First-principles data

DFT-r2SCAN predicts that BaPd2PtIn4 in R-3m has a resistivity–mean free path product along the worst axis of 47.5 ×10⁻¹⁶ Ω m².

DFT-r2SCAN gives Nd2ScSi2 in P4/mbm a resistivity–mean free path product along the worst axis of 32.6 ×10⁻¹⁶ Ω m² and a spin polarisation of the current of 19 %.

r²SCAN+rVV10 gives Nd5Bi3 in P63/mcm a resistivity–mean free path product along the worst axis of 40.1 ×10⁻¹⁶ Ω m².

DFT-r2SCAN predicts that Ta2CrB6 in P6/mmm has a resistivity–mean free path product along the worst axis of 14.3 ×10⁻¹⁶ Ω m² and a spin polarisation of the current of -42 %.